HSE06 on r2SCAN geometries gives an O atom (of a hydroxyl; neighbours Ga at 1.87 Å (which has 4 O), In at 2.24 Å (6 O); H at 1.019 Å; 1.02 Å from the defect) at interstitial H (charge -1; as a hydroxyl; nearest metals Ga at 2.2 Å, Zn at 2.4 Å, In at 2.7 Å, Ga at 2.8 Å and Zn at 2.9 Å) in amorphous InGaZnO4 of low density (5.53 g/cm³) (remark: such values missed their lab check; a learned potential made the glass; metals trap two of the electrons, and in HSE06 such forms are almost never as stable as charge +1; includes a lasting rearrangement of the glass) a ¹⁷O quadrupole coupling constant (C_Q) of 6.10 MHz and an EFG tensor asymmetry of 0.21.